Computed values

* beta-MoSi2 (P6222), Al on Si's site: HSE06 (-/0) charge transition level above the VBM 0.00 eV, (-/0) charge transition level below the CBM 0.54 eV
* monoclinic ZnSiAsP (Cc), silicon on the zinc site: HSE06 (+/2+) charge transition level above the VBM 1.30 eV, (+/2+) charge transition level below the CBM 0.51 eV, (0/+) charge transition level above the VBM 1.55 eV, (0/+) charge transition level below the CBM 0.25 eV
* diamond cubic Si (Fd-3m), Bi on Si's site next to interstitial F: r2SCAN (0/2+) charge transition level above the VBM -0.12 eV
* orthorhombic Sr2MgAs2 (Cmc21), carbon substitutional on arsenic, Wyckoff position 4a (0, 0.17, 0.73): r²SCAN+rVV10 with HSE06 band edges (-/0) charge transition level above the VBM 0.76 eV, (-/0) charge transition level below the CBM 1.09 eV